Simulation summary

amorphous InGaZnO_x (In/Ga/Zn molar ratio 2/1/2), Zn atom (bonded to 4 O at 1.91 to 2.04 Å), undefected host, quenched structure no. 5 by r²SCAN with semicore states (remark: such values missed their lab check; a learned potential made the glass) → ⁶⁷Zn C_Q 16.7 MHz
tantalum adatom on iridium (100) by PBEsol (remark: the same calculation in r2SCAN+rVV10 missed its lab check on metal adatoms) → energy change on adsorbing an isolated atom on the surface (negative if bound) -9.914 eV
clean (10-10)-oriented GaN with a lone magnesium atom in the closest of the like top-layer sites not bonded to the reaction site, reaction Ga(CH3)3(g) → Ga(CH3)2* + CH3* (dissociative adsorption; Ga(CH3)2 goes to the N atom and CH3 to the Ga atom) at two bonded surface atoms (bare Ga and bare N), 1.32 nm² supercell by r²SCAN+rVV10 → TS distance between the Ga and N atoms that become bonded 2.04 Å, TS distance between the C and Ga atoms that become bonded 2.78 Å, d(Ga–C) at the TS (bond cleaved) 2.10 Å, lower bound on the imaginary frequency of the transition state 57 cm⁻¹
amorphous ternary oxide containing indium and gallium in a mole ratio of 1 to 2, O atom (bonded to 3 Ga at 1.88 to 1.92 Å), undefected host, quenched structure no. 5 by LAK on r²SCAN geometries (remark: such values missed their lab check; a learned potential made the glass) → ¹⁷O quadrupole coupling constant (C_Q) 6.88 MHz
ZnF2(110) surface, ligand transfer F* + BBr3 → Br* + BFBr2, which hands Br to a top Zn atom (originally bonded to 5 F), 1.65 nm² supercell by transition-state theory on r²SCAN+rVV10 (remark: this method missed its lab check on barriers; a higher saddle may lie on the way; a lower path may exist; the products lie above the transition state) → common logarithm of the elementary-step rate constant in s⁻¹ at 150 °C, referenced to the adsorbed state 8.8, common logarithm of the elementary-step rate constant in s⁻¹ at 250 °C, referenced to the adsorbed state 9.7, common logarithm of the elementary-step rate constant in s⁻¹ at 350 °C, referenced to the adsorbed state 10.3
AlN, Al-site Ir (Ir_{Al}), charge 0, spin 1, about C3v symmetry, nucleus: N with 3 Al at 1.85 to 1.88 Å and 1 Ir at 2.07 Å, 2.07 Å from the atom with the most spin, mean of 3 alike by r²SCAN on HSE06 geometries → C_Q(¹⁴N) 1.97 MHz, net unpaired spin inside the atomic Voronoi polyhedron 0.180 electrons
outward diffusion of B at the Rh(110) surface, 1.6 B atoms/nm², from its most stable site 2.15 to 4.3 Å deep to that up to 2.15 Å deep by rev-vdW-DF2 + harmonic transition-state theory (remark: not checked against measurements) → log10 of the rate coefficient in 1/s at 200 °C -6.0, log10 of the rate coefficient in 1/s at 300 °C -2.7, log10 of the rate coefficient in 1/s at 400 °C -0.3
surface reaction AlI3* → AlI2* + I* over Al3Sc(111) (Al/Sc termination) at an acac coverage of 2.5 per nm², 2.03 nm² cell, acac: acetylacetonate by harmonic transition-state theory on optB88-vdW//rev-vdW-DF2 (remark: the same calculation in rev-vdW-DF2 missed its lab check on clean surfaces' barriers; the layer rearranges into a higher form than its reference, and a lower one may exist; an adsorbed state may be short-lived; may be too fast, as any rise to the separated fragments isn't counted) → log10(k_f/s⁻¹) at 200 °C 11.9, log10(k_f/s⁻¹) at 300 °C 11.9, log10(k_f/s⁻¹) at 400 °C 12.0
InP, In-site As (As_{In}), net charge +1, 1 unpaired e⁻, 1E20 defects/cc, free-carrier scattering omitted by r²SCAN + T-matrix and Boltzmann transport (remark: this method missed its lab check on dopants that give free carriers; the defect's scattering is probably a little low; leaves out scattering by the defect's spin or reorientation) → ⟨τ_ph-def⁻¹⟩ at 0.5 THz (IFC perturbation only) 0.26 ns⁻¹, ⟨τ_ph-def⁻¹⟩ at 1 THz (IFC perturbation only) 7.3 ns⁻¹, ⟨τ_ph-def⁻¹⟩ at 1.5 THz (IFC perturbation only) 69 ns⁻¹, ⟨τ_ph-def⁻¹⟩ at 2 THz (IFC perturbation only) 41 ns⁻¹, ⟨τ_ph-def⁻¹⟩ at 3 THz (IFC perturbation only) 27 ns⁻¹
bare β-Si3N4 (0001) surface, Si atom (bonded to 3 C and N; Si-C 1.86 to 1.88 Å, Si-N 1.88 Å) of intact adsorbed SiMe3(NHSiMe3), adsorption density 0.67 nm⁻² by PBEsol ΔSCF on r²SCAN+rVV10 geometries (remark: not checked against measurements; the surface is metastable, as it has a lower form; at best metastable, as a reacted form is lower) → Si 2p3/2 CLS vs. Si bonded to N and 3 C in gas-phase SiMe3(NHSiMe3) 0.97 eV
hydrogen interstitial defect in a-Sn-Zn-O, Sn/Zn = 1/1 by HSE06 (remark: a learned potential made the glass; not checked against measurements; only 5 of 18 sites gave a value; in r2SCAN it would probably ionise first at most sites; a larger cell would probably lower r2SCAN's barrier at some sites) → standard deviation across sites of the minimum activation energy for a single hop of H from a metal to a hydroxyl, in the -1 charge state 0.25 eV
interstitial H near the Si(111)/SiO2 interface, host a-SiO2, depth from interface 2: 0.8 Å, bonded neighbors: 1 O at q = +1, 1 Si at q = -1 by HSE06 (remark: one site in one model; a metastable level; its rebonding leaves an atom further out short of a bond; this method missed its lab check) → 0/-1 trap level above the valence band edge of amorphous SiO2 4.37 eV, thermodynamic transition level (0/-1), energy below the conduction band minimum of amorphous SiO2 3.10 eV
the reaction MoO2(acac)2* → MoO(acac)2* + O* on Mo(110) precovered with 1.1 acac per nm², 1.75 nm² cell, acac: acetylacetonate by RPBE//rev-vdW-DF2 (remark: the saddle has no imaginary mode on a rigid slab; the search may have missed a lower arrangement of the layer; the clean surface's value is doubtful) → transition-state energy relative to that on the clean surface, both referenced to the gas phase 0.41 eV
alpha-Al2O3 [R-3c], N on O's site next to a vacancy of O, charge 0, C1 symmetry, local vibrational mode: the only one by PBEsol at r²SCAN's lattice (remark: its lab check passed, but had no case like this) → mode frequency (harmonic) 912 cm⁻¹
4H-SiC, complex formed by Si-site vanadium and H at an interstitial site, 4H polytype, charge +1, spin 1/2, on the quasi-cubic site of Si, about C1 symmetry, nucleus: V with 1 H at 1.85 Å, 4 C at 1.89 to 2.19 Å and 3 Si at 2.55 to 2.62 Å, part of the defect and with the most spin by HSE06 (remark: not checked against measurements) → vanadium-51 quadrupolar coupling C_Q -8.08 MHz, asymmetry parameter η 0.82
Br/Ge(100)-(2×1) with Br-Ge-Ge-Br dimers, etch step (*Ge)2GeBr2 → the surface without it + GeBr2(g) (GeBr2 leaving; once the site has reacted with 1 Br2), cell area 1.28 nm² by r²SCAN+rVV10 (remark: includes the strain of a crowded layer; one ligand starts as a bridge to another atom; other bonds change too) → Δμ_z per cell (TS − initial surface, z pointing out of the surface) 0.10 e Å
Cl diffusion along the coincidence interface of Ir(111) with bcc Ta(110), 6:5 surface cells in registry, relative rotation 19.5°, tantalum strained by 0.8% and -1.3% by RPBE (remark: the same calculation in r2SCAN missed its lab check; an idealized interface; metastable, as the host can rebuild around the defect) → diffusion barrier of the Cl_IrV_Ir pair along [-101] 2.69 eV, diffusion barrier of the Cl_IrV_Ir pair along [1-21] 2.93 eV
Ti-site co-substituted α-PbO2-type TiO2 (1 Lu + 1 Ta, 16-f.u. cell), stress-free, lowest-energy arrangement identified by PBEsol (remark: the same calculation in r2SCAN+rVV10 missed its lab check; the rutile cell can't hold a distortion that may lower it; these methods wrongly put other TiO2 phases below rutile; the α-PbO2-type cell's phonons weren't tested) → energy with the rutile phase taken as zero -37.0 meV per formula unit
CH3CH2CH2CH2 adsorbed on Al-terminated Ni2Al3(10-11) by r²SCAN+rVV10//rev-vdW-DF2 (remark: the same calculation in rev-vdW-DF2 missed its lab check) → formation energy (reference species: CH4(g), H2(g)) 1.87 eV
Ru(C6H6)(chd) adsorbed on Al-terminated RuAl(100) precovered with 22.3 Ru per nm², 1.61 nm² cell, chd: 1,3-cyclohexadiene by optB88-vdW//rev-vdW-DF2 (remark: the same calculation in rev-vdW-DF2 missed its lab check on clean surfaces; the surface itself rearranges; an adsorbate's ring lies on the surface, and has nearly left its metal; it may split as it lands; the search may have missed a lower arrangement of the layer; it binds differently on the clean surface) → weakening of adsorption relative to the clean surface (positive if weaker) -5.89 eV
F diffusion along the fcc Al Σ3[1-10](111) STGB by r²SCAN (remark: this method missed its lab check) → activation energy for diffusion along [1-10] (including any defect formation energy) 0.84 eV, activation energy for diffusion along [11-2] (including any defect formation energy) 0.84 eV, minimum activation energy over directions, referenced to bulk diffusion -0.02 eV, Q_gb − Q_v + E_seg (minimum over directions, E_seg < 0 for segregation) -0.08 eV
adsorbate-free monoclinic HfO2(001) surface, ordered monolayer of the thiol C11H22S (R-SH → RS* + H*, R = undec-10-enyl, H* on a surface anion) by r²SCAN+rVV10 on rev-vdW-DF2 geometries (remark: not checked against measurements; the surface may rebuild to a lower form; a small difference, which magnifies errors; at one density or more, includes a rearrangement of the surface) → ΔE_rxn per additional molecule for a coverage change from 2.53 to 3.79 nm⁻² (exothermic if negative) -2.6 eV
substitutional hafnium on an niobium site in a-Ni60Nb40, site average by r²SCAN (remark: not checked against measurements; a learned potential made the glass; only 2 sites gave a value) → ΔE_sub, reference: bulk Hf, bulk Nb -0.50 eV
V_O + N near the interface of a-SiO2 on a-InGaZnO4 (model 2), d_int = 0.5 Å (in a-InGaZnO4, from interface #2) by HISS (remark: one site in one model; a metastable level in HSE06; includes a wider rearrangement of the stack; the same calculation in HSE06 missed its lab check) → +4/+3 trap level above the valence band edge of amorphous InGaZnO4 2.05 eV
O vacancy defect near the interface of an amorphous SiO2 film with a β-Ga2O3(-201) substrate, 3.7 Å into the β-Ga2O3 from interface 1, at a site bonded to 3 Ga, Fermi level at the VBM of β-Ga2O3, against O2 molecules by r²SCAN (remark: one site in one model; a nearby site is lower; a lower state of another sort isn't counted; not converged with the cell's size; not checked against measurements) → formation energy of the defect with charge q = +2 0.94 eV
low-cristobalite SiO2(101) bearing 4.9 OCH3/nm², recoil ejection of SiO(CH3) from the surface, outward momentum normal to the surface imparted to the entire SiO(CH3) moiety, attached via 3 Si–O bonds with its Si lying 3.33 Å beneath the topmost atom, 1.63 nm² simulation cell, 0 K by r²SCAN molecular dynamics (remark: not checked against measurements; a weaker kick already tears the group apart; the threshold for a recoil of one of its atoms alone could be quite different) → energy threshold for recoil-induced ejection (E_thr) 30.8 eV, threshold recoil energy / frozen-atom removal energy 1.93
cubic diamond (C), Ca at a substitutional site (Ca_{C}), neutral, defect concentration 1 × 10²⁰ cm⁻³ by HSE06 (partly with r²SCAN force constants) + T-matrix and Boltzmann transport (remark: the same calculation in r2SCAN missed its lab check; rough, as its electronic state depends on the k-points) → κ_lat at 300 K with the defects modeled as pure mass disorder 910 W m-1 K-1, lattice thermal conductivity at 300 K with defect scattering from force-constant changes only 670 W m-1 K-1
interstitial O near the interface of SiO2 on 4H-SiC(11-20), 0.6 Å into the amorphous SiO2 from interface 1, bonded to 2 Si at charge +2, bonded to 2 Si at charge -2 by HSE06 (remark: one site in one model; a metastable level; its rebonding leaves an atom further out short of a bond; the defect moves or rebonds away from this site; its depth differs with its charge; this method missed its lab check) → E_t − E_v (0/-1), 4H-SiC 2.87 eV, depth of the 0/-1 charge transition level below the conduction band edge of 4H-SiC 0.26 eV, 0/-1 trap level above the valence band edge of amorphous SiO2 5.27 eV, thermodynamic transition level (0/-1), energy below the conduction band minimum of amorphous SiO2 2.20 eV
HfZrO4 [Cmmm], Pt on Hf's site by r²SCAN (remark: the spin is unsure) → local magnetic moment on the Pt atom in charge state +2, within its PAW sphere 0.66 μ_B, local magnetic moment on the Pt atom in charge state +1, within its PAW sphere 0.39 μ_B, local magnetic moment on the Pt atom in charge state -1, within its PAW sphere 0.63 μ_B
Al3Pt2 [P-3m1], free-standing (01-12) slab, 0.63 nm thick,, 9 atomic layers thick, [01-1-1] transport direction, T = 300 K by RPBE on rescaled r²SCAN geometries (remark: not checked against measurements) → ballistic-limit G/W 3.18 G₀/nm, G_ballistic/A 0.383 ×10¹⁵ S/m², (G_bal/A)/(G_bal/A)_bulk 0.882, σ/σ_bulk in the constant relaxation time approximation with τ = τ_bulk 0.411
(100) surface of silicon, initially bare with p(2×2) buckled dimers, after addition of 13.5 fluorine atoms per square nanometer, one impact of a neutral 25 eV Ne atom, 0° incidence, aim 0.1 Å from the highest Si atom, line of flight 1.30 Å from F at +0.8 Å and 1.50 Å from F at +0.6 Å relative to the top, T_slab = 0 K, at the peak of the force on the projectile by PBEsol on r²SCAN geometries (remark: not checked against measurements; one trajectory, not a mean) → E_pot relative to the resting slab plus the isolated projectile 15.11 eV
a Si dangling bond (backed by three O) near the interface of SiO2 on Si0.75Ge0.25(001) strained to Si, 3.6 Å into the amorphous SiO2 from interface 2, total charge 0, reaction: Si-H + NH3 → Si-NH2 + H2 by r²SCAN (remark: one path at one site in one model; the reactants have a lower arrangement; not checked against measurements) → energy barrier from the initial state to the transition state 1.39 eV